Calculated properties

formula & space group & functional & result \\
\hline
Co₃Sn₂S₂ & R-3m, No. 166 & DFT (r2SCAN) & root-mean-square displacement of Co along one axis at 298 K 0.077 Å; root-mean-square displacement of Sn along one axis at 298 K 0.082 Å; root-mean-square displacement of S along one axis at 298 K 0.071 Å \\
BiCd₂SbO₆ & R3, No. 146 & DFT (r2SCAN) & root-mean-square displacement of Bi along one axis at 298 K 0.080 Å; root-mean-square displacement of Cd along one axis at 298 K 0.090 Å; root-mean-square displacement of Sb along one axis at 298 K 0.064 Å; root-mean-square displacement of O along one axis at 298 K 0.095 Å \\